Simulation summary

Formula	Space group	System	Functional	Remark	Result
GaAl7N8	Cm	Sn at the Ga position (Sn_{Ga}), atomically ordered alloy, each species in equilibrium with its pure elemental phase	HSE06	not checked against measurements	formation energy with Fermi level in mid gap 2.27 eV; most stable charge with Fermi level in mid gap 1 e; formation energy with Fermi level at valence band top (charge +1) -0.34 eV; formation energy with Fermi level at valence band top (charge -1) 8.63 eV
ZrO2	P42/nmc	Rh on Zr's site, with the pure elements as reservoirs	rev-vdW-DF2 with HSE06 band edges	not checked against measurements	formation energy with Fermi level in mid gap 9.76 eV; most stable charge with Fermi level in mid gap -1 e
zinc-blende ZnSe	F-43m	Hf on Zn's site, with the pure elements as reservoirs	HSE06	a hybrid suits this metal reservoir poorly; not checked against measurements	formation energy with Fermi level in mid gap 0.19 eV; most stable charge with Fermi level in mid gap 2 e; formation energy with Fermi level at valence band top (charge +2) -2.23 eV; formation energy with Fermi level at valence band top (charge +1) -0.47 eV
1T-HfS2	P-3m1	O on S's site, with the pure elements as reservoirs	HSE06	not checked against measurements	formation energy with Fermi level in mid gap -2.36 eV; most stable charge with Fermi level in mid gap 0.00 e; formation energy with Fermi level at valence band top (charge 0) -2.36 eV
GeSi3	P-4m2	interstitial Cu, an ordered alloy, with the pure elements as reservoirs	HSE06	a lower state may be missing; not checked against measurements	formation energy with Fermi level in mid gap 1.33 eV; most stable charge with Fermi level in mid gap 1 e; formation energy with Fermi level at valence band top (charge +1) 0.87 eV; formation energy with Fermi level at valence band top (charge 0) 1.64 eV
rhombohedral barium metatitanate	-	Hf at the Ba position (Hf_{Ba}), chemical potentials referenced to the elemental phases	r2SCAN with HSE06 band edges	not checked against measurements	formation energy with Fermi level in mid gap -0.93 eV; most stable charge with Fermi level in mid gap 2 e
diamond-cubic germanium	Fd-3m	substitutional Ag (Ag_{Ge}), chemical potentials referenced to the elemental phases	rev-vdW-DF2 with HSE06 band edges	an unsure finite-size correction; not checked against measurements	formation energy with Fermi level in mid gap 1.64 eV; most stable charge with Fermi level in mid gap -1 e
rutile SnO2	P42/mnm	interstitial Mn, with the pure elements as reservoirs	r2SCAN with HSE06 band edges	a lower state may be missing; an unsure finite-size correction; not checked against measurements	formation energy with Fermi level in mid gap -2.19 eV; most stable charge with Fermi level in mid gap 3 e
rutile MgF2	P42/mnm	As on Mg's site, with the pure elements as reservoirs	rev-vdW-DF2 with HSE06 band edges	not checked against measurements	formation energy with Fermi level in mid gap 6.61 eV; most stable charge with Fermi level in mid gap 1 e
Dy2O3	Ia-3	W on Dy's site, on the 8a site with 6 O neighbours at a mean 2.28 Å, with the pure elements as reservoirs	rev-vdW-DF2 with HSE06 band edges	the guest's 4f shell is frozen; not checked against measurements	formation energy with Fermi level in mid gap 3.97 eV; most stable charge with Fermi level in mid gap 3 e
In3AlAs4	P-43m	Y at the In position (Y_{In}), atomically ordered alloy, each species in equilibrium with its pure elemental phase	HSE06	a hybrid suits this metal reservoir poorly; not checked against measurements	formation energy with Fermi level in mid gap -1.18 eV; most stable charge with Fermi level in mid gap 0.00 e; formation energy with Fermi level at valence band top (charge 0) -1.18 eV
trigonal tellurium	-	substitutional Se (Se_{Te}), chemical potentials referenced to the elemental phases	r2SCAN+rVV10 with HSE06 band edges	an unsure finite-size correction; not checked against measurements	formation energy with Fermi level in mid gap 0.01 eV; most stable charge with Fermi level in mid gap 0.00 e
bixbyite yttrium sesquioxide	-	Sr at the Y position (Sr_{Y}), at the 8a Wyckoff position, CN = 6 (O), d_avg = 2.28 Å, Δμi = 0 for all exchanged species, referenced to the pure elements	HSE06	a lower state may be missing; a hybrid suits this metal reservoir poorly; not checked against measurements	formation energy with Fermi level in mid gap 3.17 eV; most stable charge with Fermi level in mid gap -1 e; formation energy with Fermi level at valence band top (charge +1) 5.13 eV; formation energy with Fermi level at valence band top (charge 0) 5.34 eV; formation energy with Fermi level at valence band top (charge -1) 6.00 eV
ZB indium monophosphide	-	Ru at the In position (Ru_{In}), chemical potentials referenced to the elemental phases	HSE06	a hybrid suits this metal reservoir poorly; not checked against measurements	formation energy with Fermi level in mid gap 1.54 eV; most stable charge with Fermi level in mid gap 1 e; formation energy with Fermi level at valence band top (charge +1) 0.84 eV; formation energy with Fermi level at valence band top (charge 0) 1.67 eV; formation energy with Fermi level at valence band top (charge -1) 3.08 eV
hexagonal lanthanum sesquioxide	P-3m1	Pb at the La position (Pb_{La}), chemical potentials referenced to the elemental phases	HSE06	a hybrid suits this metal reservoir poorly; not checked against measurements	formation energy with Fermi level in mid gap 6.26 eV; most stable charge with Fermi level in mid gap -1 e; formation energy with Fermi level at valence band top (charge +1) 5.36 eV; formation energy with Fermi level at valence band top (charge -1) 8.90 eV
yttrium aluminum garnet (Y3Al5O12)	-	Ni at the Al position (Ni_{Al}), at the 16a Wyckoff position, CN = 6 (O), d_avg = 1.92 Å, Δμi = 0 for all exchanged species, referenced to the pure elements	r2SCAN with HSE06 band edges	not checked against measurements	formation energy with Fermi level in mid gap 5.76 eV; most stable charge with Fermi level in mid gap -1 e